MACE-MPA-0 (machine-learned potential) gives Hg2Zn3S2Te3 (space group R3m) (-3% uniaxial strain along [1-100]) an elastic strain energy of 3.399 meV per atom and a σ (uniaxial, tension positive) of -1.232 GPa.
MACE-MPA-0 (machine-learned potential) gives HfMnCoPt (space group Pmmm) ((001)-plane biaxial strain: +0.5%) an elastic strain energy of 0.601 meV per atom and a ⟨σ$_∥$⟩ (tension positive) of 1.288 GPa.
GGA-PBEsol gives HfSn$_3$O$_8$ (space group Cmmm) ((100)-plane biaxial strain: -0.75%) an elastic strain energy of 2.453 meV per atom and a ⟨σ$_∥$⟩ (tension positive) of -3.952 GPa.
PET-MAD-S 1.6 (machine-learned potential) predicts that Ag$_3$Al$_5$ (space group Cm) ((001)-plane biaxial strain: +2%) has an elastic strain energy of 5.071 meV per atom and a ⟨σ$_∥$⟩ (tension positive) of 2.445 GPa.
SevenNet-l3i5+D3(BJ) (machine-learned potential) gives rhombohedral Al$_4$C$_3$ (space group R-3m) ([0001], [11-20] shear strain component = +1.12%) an elastic strain energy of 0.453 meV per atom and a tangential stress of 1.139 GPa.
PET-MAD-S 1.6 (machine-learned potential) gives Pt$_3$AgCu$_4$ (space group Pmm2) (-2% [010] uniaxial strain) an elastic strain energy of 1.304 meV per atom and a σ (uniaxial, tension positive) of -1.472 GPa.
MACE-MPA-0 (machine-learned potential) predicts that La$_2$NiO$_4$ (space group I4/mmm) ((001)-plane biaxial strain: +1%) has an elastic strain energy of 1.831 meV per atom and a ⟨σ$_∥$⟩ (tension positive) of 2.132 GPa.
GGA-PBEsol predicts that CdSnAsSb (space group Cc) (+2% [001] uniaxial strain) has an elastic strain energy of 2.124 meV per atom and a σ (uniaxial, tension positive) of 1.135 GPa.